Computed values

| Formula | Space group | System | Method | Vibrational energy ħω of S in the fixed host (lowest of three modes) [meV] | Vibrational energy ħω of S in the fixed host (middle of three modes) [meV] | Vibrational energy ħω of S in the fixed host (highest of three modes) [meV] |
|---|---|---|---|---|---|---|
| tantalum disilicide (TaSi2) | P6222 | S at a vacancy trap on the Si sublattice, S next to 5 Ta and 7 Si | r²SCAN | 31 | 33 | 40 |